{"formula": "Cu₂GeSeS₂", "sg": "Imm2", "case": "(010) surface", "xc": "DFT-r2SCAN", "vacuum work function [eV]": 4.64}
{"formula": "Bi₂Mn(TeO₆)(SeO₄)₂", "sg": "P3̄1c", "xc": "r2SCAN+rVV10", "bulk modulus B [GPa]": 59}
{"formula": "Ru₂TlAs₂", "sg": "I4/mmm", "case": "(001) surface", "xc": "DFT-r2SCAN", "E_surf [J/m^2]": 0.16}
{"formula": "Li₃BaCaPN₄", "sg": "Cc", "xc": "an optimally tuned hybrid (PBE-based, with a spin-orbit correction)", "calculated difference between the minimum direct gap and the fundamental gap with the optimally tuned hybrid functional [eV]": 0.14}